DFT results

| formula | space group | theory | computed band gap E_g [eV] |
|---|---|---|---|
| orthorhombic Si2GeO6 | C222 | PBE0@PBE | 7.34 |